PbSiGe₄ [Cc]; HSE06; PbGe₂–SiGe₂ mixing energy (Imm2 endmembers as reference): 19.25 meV per atom